Calculated properties

* AlN (aluminium nitride) (Fm-3m), temperature: 300, grain: 20: r²SCAN highest principal lattice thermal conductivity (LTC) at 300 K from an r2SCAN phonon BTE calculation 75.39 W/(m K), isotope-pure κph at T = 300 K, averaged over directions (BTE, r2SCAN) 75.43 W/(m K), Γ_4ph/Γ_total of heat-carrying phonons at 300 K (r2SCAN, BTE) 5.5 %, phonon mean free path at 50% cumulative lattice thermal conductivity at 300 K (BTE, r2SCAN) 66.4 nm, r2SCAN phonon thermal conductivity in the a direction at 300 K from Boltzmann transport theory 75.39 W/(m K), b-axis κl at T = 300 K obtained by solving the BTE with the r²SCAN functional 75.39 W/(m K); vs experiment: AlN (P63mc): thermal conductivity = 170 W/(m K) (packaging material)
* GeNb2O6 (Pbcn): HSE calculated band gap Eg 3.2 eV
* β-dibarium titanate, temperature: 300: HSE largest principal value of the lattice thermal conductivity tensor at 300 K (HSE06, phonon BTE) 1.32 W/(m K), directionally averaged lattice thermal conductivity κL of the isotopically pure crystal at 300 K from the HSE06 phonon BTE 1.10 W/(m K), fractional four-phonon scattering rate Γ4/Γ_tot of heat-carrying phonons at 300 K from the HSE06 Boltzmann transport equation (BTE) 15.3 %, cutoff MFP giving half of the total lattice thermal conductivity at 300 K by the BTE with the HSE06 hybrid functional 10.7 nm, phonon thermal conductivity along a at 300 K from the BTE with HSE06 force constants 1.01 W/(m K), κ_lat along the b axis at 300 K from the phonon Boltzmann equation in HSE06 1.32 W/(m K)
* lithium beryllium arsenide LiBeAs (P4/nmm): r²SCAN incompressibility 57 GPa
* Sr3LuBi3 intermetallic (P2_13), temperature: 600, bands: hse06, carriers: electrons, doping: 19: r²SCAN's bands fitted to HSE06's (with spin-orbit coupling) Eg used (HSE06+SOC) 0.43 eV
* BiGeC2NH8S4 (P2_1): HSE (remark: or more) mh* in the heaviest direction (HSE06) 50 m0
* Ba2Mn3GaGeAs3 (P1), double counting: fixed, bands: r2scan, kelvin: 600: r²SCAN+DMFT at 600 K with a fixed double counting, paramagnetic, with an assumed rate for phonons electrical resistivity at 600 K from dynamical mean-field theory 984 uOhm cm, paramagnetic DMFT Seebeck coefficient at 600 K 9 μV/K
* Sc3O2S2 (R-3m): r²SCAN+rVV10 magnetic moment 0.0 Bohr magnetons per atom